Computed values

PBEsol (partly with r2SCAN force constants) + T-matrix and Boltzmann transport predicts that W_Si in 4H-carborundum (4H structure, defect on Si_k with net charge +1 and 1 unpaired electron, carrier scattering not included, 1e20 defects per cm³) (remark: the same calculation in r2SCAN missed its lab check on dopants that give free carriers; leaves out scattering by the defect's spin or reorientation; rough, as its electronic state depends on the k-points; the force constants are rough; sensitive to a small gap between the defect's levels) has a mean phonon-defect scattering rate τ⁻¹ at 2 THz from the mass perturbation V_M alone of 4.2 ns⁻¹, a mean phonon-defect scattering rate τ⁻¹ at 3 THz from the mass perturbation V_M alone of 56 ns⁻¹, a mean phonon-defect scattering rate τ⁻¹ at 4 THz from the mass perturbation V_M alone of 710 ns⁻¹, a mean phonon-defect scattering rate τ⁻¹ at 6 THz from the mass perturbation V_M alone of 110 ns⁻¹, a mean phonon-defect scattering rate τ⁻¹ at 8 THz from the mass perturbation V_M alone of 59 ns⁻¹ and a mean phonon-defect scattering rate τ⁻¹ at 12 THz from the mass perturbation V_M alone of 68 ns⁻¹.
r2SCAN+rVV10 predicts that a supported Ti_6 cluster on a single layer of MoSe2 (lowest-energy structure lying parallel to the surface) has a shortest Ti-Ti bond length in the cluster of 2.99 Å, a min. distance to a surface selenium atom of 2.38 Å, a total Bader charge of the cluster of 5.02 e, a net Hirshfeld spin moment of the cluster of 4.7 Bohr magnetons and an adhesion energy relative to the free cluster frozen in its supported geometry (positive = bound) of 9.60 eV.
DFT-r2SCAN gives Ta-doped Ir Σ5 (310)[001] symmetric tilt grain boundary (fcc) (one solute per 0.94 nm² of GB, occupying the most loosely packed Ir site) (remark: this method missed its lab check) an impurity segregation energy with respect to the substitutional position in bulk Ir (negative = attractive) of -0.14 eV.
DFT-r2SCAN gives silver in place of an titanium atom in amorphous Ti42C17N41 (averaged over sites) (remark: not checked against measurements; a learned potential made the glass; some hops differ from the host atom's; only 1 site gave a value; sites were chosen for an easy hop of the host's atom) a binding energy with an adjacent titanium vacancy, positive when binding is favorable of 0.95 eV.
DFT-r2SCAN gives the (11-21) surface of Si3N4 [P63/m] (β-Si3N4-type structure, 13.8 Å slab, relaxed in the 1×1 cell, a corrugated cut whose sides interlock by 0.52 Å, with Si outermost on both sides, for the outermost N atom) (remark: a lower structure may be missing; may depend on the slab's thickness) an atomic displacement along the outward surface normal from the bulk-truncated position of 0.21 Å, an in-plane shift Δr_∥ from the bulk lattice site of 0.15 Å, a partial charge from Bader analysis of -2.28 e and a d_min(N-Si) of 1.681 Å.
r2SCAN ΔSCF on r2SCAN+rVV10 geometries gives a surface Ti atom (bonded to 6 O; 1.5 Å below the adsorbate-free surface's top heavy atom) beside intact adsorbed SiHCl3 on hydroxylated anatase TiO2(001) surface (4.7 terminal OH/nm²) (adsorbate coverage of 0.78 per nm²) (remark: its lab check passed, but had no case like this; the real surface's full reconstruction is left out; its calibration, in a metal, may not carry over; less sure for a transition metal in a compound) a Ti 2p3/2 core-level binding energy (CLBE, from the surface's pre-adsorption vacuum level, aligned to one measured peak) of 463.34 eV.
ωB97M-V/SMD//B3LYP-D4 predicts that the aqueous cleavage of the Si-O bond of Si-OH at a corner of the cage Si4O6, whose other corners bear H (a cluster model of SiO2) by OH⁻ (3 additional explicit water molecules, 1 M etchant, associative mechanism) (remark: this method missed its lab check) has a gas-phase electronic contribution to ΔG‡ at 25 °C of 54.3 kJ mol⁻¹, a continuum solvation contribution to the Gibbs energy of activation at 25 °C of 12.3 kJ mol⁻¹, a contribution of the zero-point energy change to the free energy of activation at 25 °C of -6.4 kJ mol⁻¹, a thermal enthalpy contribution to ΔG‡ at 25 °C of -3.8 kJ mol⁻¹ and a −TΔ‡S (25 °C) of 7.7 kJ mol⁻¹.
DFT-HSE06 predicts that V_O in a-In-Ga-Sn-O (In:Ga:Sn = 4:1:1) (remark: a learned potential made the glass; probably too shallow; leaves out levels buried in the valence band; some of its traps are shallow in r2SCAN, and may ionise in a larger cell) has a σ of the occupied KS defect level over sites, charge 0 of 0.40 eV.
r2SCAN on HSE06 geometries gives the (B_C + Al_C) complex in diamond (carbon) (charge -1, spin 1/2, about C3v symmetry, nucleus: C with 4 C at 1.51 to 1.56 Å, 4.23 Å from the atom with the most spin, mean of 3 alike) (remark: in a test radical the isotropic part was over 25% off the all-electron value) an A_iso(¹³C) of 3.67 MHz and a dipolar part of the ¹³C hyperfine interaction, (A∥ − A_iso)/2 of 1.23 MHz.
PBEsol ΔSCF on r2SCAN+rVV10 geometries gives a surface Hf atom (bonded to 6 O; 0.8 Å below the adsorbate-free surface's top heavy atom) beside intact adsorbed AlMe2(OiPr) on bare monoclinic-phase HfO2 (001) substrate (adsorbate coverage of 0.95 per nm²) (remark: its lab check passed, but had no case like this; the surface is metastable, as it has a lower form; at best metastable, as a reacted form is lower; a bond of the surface opens; less sure for a transition metal in a compound) a Hf 4f7/2 binding energy shift relative to the substrate peak of -0.01 eV.
RPBE//rev-vdW-DF2 predicts that the reaction Hf(N(CH3)2)4(NH2)* → Hf(HN(CH3)2)(N(CH3)2)3(NH)* on Hf/N-terminated HfN(100) has an activation energy from the adsorbed reactant of 1.23 eV.
optB88-vdW//rev-vdW-DF2 predicts that the surface reaction N(CH3)2(a) → CH3NCH2(a) + H(a) on the Al termination of Al3Ta(110) in the presence of 17.2 preadsorbed Al atoms per nm² (periodic surface cell of 1.4 square nanometres) (remark: the same calculation in rev-vdW-DF2 missed its lab check on clean surfaces' barriers; the surface itself rearranges; the barrier may be too high, as the path starts above the reactants' lowest state; the saddle has no imaginary mode on a rigid slab) has a reverse activation barrier from the separately adsorbed products of 1.02 eV.